Simulation summary

DFT-LDA gives a neutral O interstitial defect in TiCuAl5 in R3m (28-atom host supercell, chemical potentials taken from the elemental phases) (remark: doubtful: it includes the strain energy of another functional's geometry) a ΔEf of -3.86 eV.
r2SCAN meta-GGA predicts that a neutral Zn-on-Ca antisite in CaZnSi in P63/mmc (cell size N_atoms = 24) has a mean outward NN displacement Δr around the defect of -0.016 Å and a maximum atomic displacement in the host lattice of 0.210 Å.
r2SCAN meta-GGA predicts that Tl4Ga4S6TeSe in Cm has an electron effective mass of 0.36 m0.
PBEsol+DMFT predicts that Cu substituting for Co (site 2 of 2) in Co3Pd in I4/mmm (16.7% Cu) has a max. long-lived d moment (PM state) of 1.580 Bohr magnetons and a largest instantaneous d-shell moment m_inst of 1.857 Bohr magnetons.
HSE06 hybrid DFT predicts that O substituting for N in Ca2N in R-3m (1 out of 16) has an energy of substitution of -3.78 eV.
r²SCAN+D3(BJ) gives Ca6S5 in C2/m a theoretical widest band gap in the vicinity of the Fermi level of 2.185 eV and a theoretical HOMO-LUMO gap of 0.477 eV.
HSE06 hybrid DFT gives the (110) surface of W2MoCo3 in Pmm2 (8.5 Å film) (remark: doubtful: it includes the strain energy of another functional's geometry) a surface energy σ of 2.82 J/m^2.
r2SCAN meta-GGA gives Nb substituting for Ta in TaW2Mo in P4/mmm (1 out of 8) an energy of substitution of 0.17 eV.
rVV10 predicts that a neutral vacancy on the Se sublattice (next to 3 Mn and 1 V) in VMn2Se3 in Pm (24-atom host supercell, chemical potentials taken from the elemental phases) has a ΔEf of 2.70 eV.
DFT (PBEsol) predicts that the (101) surface of Mn8Co in I4/mmm (9.4 Å film) (remark: doubtful) has a mean density of states in a window of roughly ±0.2 eV centred on EF of 1.374 states/eV per atom, a spin polarization near the Fermi level of 1.03 % and a highest spin moment of any atom of 2.734 Bohr magnetons.
BEEF-vdW predicts that a (110)-oriented surface of CrMnCoSi in F-43m (t_film = 7.9 Å) (remark: doubtful) has a work function Φ of 4.88 eV.
rSCAN gives In2AsPS4Se4 in C2 a theoretical E_gap of 1.71 eV.
r2SCAN meta-GGA gives a neutral Ti vacancy (6-fold site) in Ti5Pt3 in P-4m2 (32-atom cell, Pt-rich) a ΔEf of 1.64 eV.
DFT (PBEsol) gives Ru substituting for Rh in Nb6FeRh in Pm-3 (1 in 4) (remark: doubtful: the average over energy may be far from the value at the Fermi level itself, and can even change the other way) a mean density of states in a window of roughly ±0.4 eV centred on EF of 0.852 states/eV per atom.
r2SCAN meta-GGA predicts that In substituting for Pt in L12 TiPt3 in Pm-3m (16.7% In) (remark: doubtful: the average over energy may be far from the value at the Fermi level itself, and can even change the other way) has a mean density of states in a window of roughly ±0.4 eV centred on EF of 0.940 states/eV per atom.
HSE12 gives In4AlN5 in I-4m2 a theoretical minimum direct band gap of 1.400 eV and an orientationally averaged effective hole mass (harmonic average) of 0.310 m0.
DFT (PBEsol) gives Hf substituting for Sn in Ti3Sn in Pm-3m (1 out of 8) a mean density of states in a window of roughly ±0.4 eV centred on EF of 1.381 states/eV per atom.
DFT (PBEsol) predicts that Nb substituting for Si (site 2 of 4) in SiO2 in P1 (12.5% Nb doping) has a net spin magnetic moment per cell of 1 Bohr magnetons.
HSE06 hybrid DFT predicts that a neutral Ti-on-Zr antisite in Ti4Zr2C5 in R-3m (33-atom cell) has a mean density of states in a window of roughly ±0.4 eV centred on EF of 0.384 states/eV per atom.
BEEF-vdW gives a neutral vacancy on the Zr sublattice (site 2 of 2) in Zr4SnC2Sb in P-6m2 (32-atom host supercell, chemical potentials taken from the elemental phases) (remark: doubtful) a ΔEf of 4.27 eV.
HSE06 hybrid DFT predicts that a (110)-oriented surface of Rh2CoSe6 in C2/m (t_film = 7.2 Å) has a theoretical E_gap of 0.00 eV.
WC predicts that Sn substituting for In in In3Te4 in P-43m (1 out of 12) has a mean density of states in a window of roughly ±0.4 eV centred on EF of 0.437 states/eV per atom.
r2SCAN meta-GGA gives a (100)-oriented surface of Mo2N in Pmmn (t_film = 7.2 Å) a mean density of states in a window of roughly ±0.2 eV centred on EF of 0.617 states/eV per atom.
DFT-LDA gives Al substituting for Ga (site 2 of 4) in In4Ga4SeTe7 in Pm (1 in 8) (remark: doubtful: it includes the strain energy of another functional's geometry) an energy of substitution of -0.13 eV.